Simulation summary

a mean-field microkinetic model on r2SCAN+rVV10//rev-vdW-DF2 (worse than guessing on published processes) run on thermal ALD of CoSi on Co/Si-terminated CoSi(100) using CoH(PF₃)₄, SiCl₄ and H₂ in sequence, doses: 10 Pa for 2 s then 100 Pa for 10 s then 100 Pa for 10 s, with 5 s purges (remark: this model missed its lab check; growth from the precursor alone may be false; the slab's lower magnetic state isn't used; no growth of CoSi, with solid Co2P favoured; that may be false, as this functional puts deposition too far uphill) finished: net Co gain per ALD cycle at a substrate temperature of 100 °C = 0.00 atoms/nm², net Si gain per ALD cycle at a substrate temperature of 100 °C = 0.00 atoms/nm²
a mean-field microkinetic model on optB88-vdW//rev-vdW-DF2 (worse than guessing on published processes) run on thermal ALD of CoSi₂ on Si-terminated CoSi₂(111) using Co₂(CO)₈ and then Si₃H₈, doses: 10 Pa for 2 s then 100 Pa for 10 s, with 5 s purges (remark: this model missed its lab check; growth from the precursor alone may be false; the model has no sink for the precursor's carbon, so any that stays limits growth; unlimited, CVD-like growth from an endless supply of gas, with solid C favoured) finished: net Co gain per ALD cycle at a substrate temperature of 400 °C = 14 atoms/nm², net Si gain per ALD cycle at a substrate temperature of 400 °C = 28 atoms/nm²